Calculated properties

At the RPBE on r2SCAN+rVV10 geometries level, single Al adatom on a free-standing pristine 1T-TiS$_2$ monolayer (remark: not checked against measurements; assumes that the spin changes freely) shows a barrier to pass through the sheet from where it lands of 1.86 eV and a barrier to pass through the sheet from its deepest site of 1.90 eV. At the r2SCAN+rVV10 level, one Ga atom on free-standing graphene with a single C vacancy (remark: not checked against measurements; leaving the opening costs more) shows a barrier to pass through the sheet from where it lands of 1.45 eV. According to HSE06+rVV10 on r2SCAN+rVV10 geometries, Bi single atom + V_S(top) + V_S(bottom), same column, in free-standing 1H-WS$_2$ monolayer (remark: not checked against measurements) has a barrier to pass through the sheet from where it lands of 4.91 eV. At the HSE06+rVV10 on r2SCAN+rVV10 geometries level, one Mg atom on free-standing monolayer h-BN with a single B vacancy whose 3 rim atoms are replaced by O (remark: not checked against measurements) shows a barrier to pass through the sheet from where it lands of 2.91 eV. At the HSE06+rVV10 on r2SCAN+rVV10 geometries level, one Pb atom on free-standing monolayer h-BN with a six-atom hole (one ring) whose 6 rim atoms each carry one H (remark: not checked against measurements; assumes that the spin changes freely) shows a barrier to pass through the sheet from where it lands of 1.34 eV. At the rev-vdW-DF2 on r2SCAN+rVV10 geometries level, one Y atom on free-standing monolayer h-BN with a four-atom hole (one B and its three neighbours) (remark: not checked against measurements; leaving the opening costs more) shows a barrier to pass through the sheet from where it lands of 0.04 eV. At the r2SCAN+rVV10 level, single Ca atom on free-standing ML h-BN with an B-rich 5-7 tilt grain boundary (B-B bonds, misorientation 21.8°) (remark: not checked against measurements) shows a barrier to pass through the sheet from where it lands (from above) of 5.12 eV and a barrier to pass through the sheet from where it lands (from below) of 5.08 eV. According to HSE06+rVV10 on r2SCAN+rVV10 geometries, one molybdenum atom on a free-standing, defect-free hexagonal BN monolayer (remark: not checked against measurements; assumes that the spin changes freely) has a barrier to pass through the sheet from where it lands of 6.11 eV. According to HSE06+rVV10 on r2SCAN+rVV10 geometries, one tin atom on an unsupported, defect-free monolayer of 1H-MoSe$_2$ (remark: not checked against measurements; assumes that the spin changes freely) has a barrier to pass through the sheet from where it lands of 3.70 eV. According to r2SCAN+rVV10, a single V adatom on suspended graphene containing a H-passivated divacancy, one H on each of its 4 edge atoms (remark: not checked against measurements; assumes that the spin changes freely; leaving the opening costs more) has a barrier to pass through the sheet from where it lands of 0.84 eV. At the r2SCAN+rVV10 level, an isolated Mn atom on suspended defect-free graphene, strained 4% biaxially in tension (remark: not checked against measurements; assumes that the spin changes freely) shows a barrier to pass through the sheet from where it lands of 5.63 eV. According to HSE06+rVV10 on r2SCAN+rVV10 geometries, one Pt atom on free-standing monolayer 1H-MoS2 with two S vacancies, one in each face and as close as they can be (remark: not checked against measurements) has a barrier to pass through the sheet from where it lands of 2.66 eV. According to HSE06+rVV10 on r2SCAN+rVV10 geometries, one Cs atom on free-standing graphene with a divacancy whose 4 rim atoms each carry one H (remark: not checked against measurements) has a barrier to pass through the sheet from where it lands of 8.27 eV. At the r2SCAN+rVV10 level, one V atom on free-standing monolayer h-BN with a six-atom hole (one ring) whose 6 rim atoms each carry one H (remark: not checked against measurements) shows a barrier to pass through the sheet from where it lands of 0.58 eV. According to r2SCAN+rVV10, single Pd atom on freestanding graphene containing a C monovacancy at 2% biaxial tension (remark: not checked against measurements; leaving the opening costs more) has a barrier to pass through the sheet from where it lands of 2.56 eV. According to HSE06+rVV10 on r2SCAN+rVV10 geometries, single W adatom on a free-standing pristine 1T-PtS$_2$ monolayer (remark: not checked against measurements; assumes that the spin changes freely) has a barrier to pass through the sheet from where it lands of 1.95 eV. At the RPBE on r2SCAN+rVV10 geometries level, Y adatom on free-standing 1H-MoS$_2$ monolayer with a MoS_3 vacancy cut from the upper face, one Mo removed with three of its S neighbours (remark: not checked against measurements; assumes that the spin changes freely; leaving the opening costs more) shows a barrier to pass through the sheet from where it lands (from above) of 0.66 eV and a barrier to pass through the sheet from where it lands (from below) of 0.54 eV. At the r2SCAN+rVV10 level, one Ti adatom on free-standing monolayer 1H-MoS$_2$ with three vacant S columns around one ring (remark: not checked against measurements; assumes that the spin changes freely; leaving the opening costs more) shows a barrier to pass through the sheet from where it lands of 1.83 eV. At the r2SCAN+rVV10 level, one Zr atom on free-standing pristine monolayer 1T-SnS2 (remark: not checked against measurements; a trap on the path costs more to leave; assumes that the spin changes freely) shows a barrier to pass through the sheet from where it lands of 1.54 eV. According to r2SCAN+rVV10, one Ni atom on defect-free freestanding single-layer GaS (remark: not checked against measurements; a trap on the path costs more to leave) has a barrier to pass through the sheet from where it lands of 0.85 eV. According to r2SCAN+rVV10, one Ti atom on defect-free freestanding single-layer InSe (remark: not checked against measurements; a trap on the path costs more to leave; the highest hop lies on one face, not in the crossing; assumes that the spin changes freely) has a barrier to pass through the sheet from where it lands of 0.06 eV. At the r2SCAN+rVV10 level, K adatom on freestanding O-doped divacancy graphene with 4 O atoms substituted at the vacancy edge (remark: not checked against measurements) shows a barrier to pass through the sheet from where it lands of 3.50 eV. At the r2SCAN+rVV10 level, one Nb atom on a free-standing octahedral (1T) PtSe$_2$ monolayer missing one Se atom from its upper face (remark: not checked against measurements; from below, a trap on the path costs more to leave; assumes that the spin changes freely) shows a barrier to pass through the sheet from where it lands (from above) of 3.23 eV and a barrier to pass through the sheet from where it lands (from below) of 0.11 eV. According to rev-vdW-DF2, Pd adatom on free-standing 1H-TaS$_2$ monolayer with a Ta monovacancy (remark: not checked against measurements; a trap on the path costs more to leave; leaving the opening costs more) has a barrier to pass through the sheet from where it lands of 0.14 eV.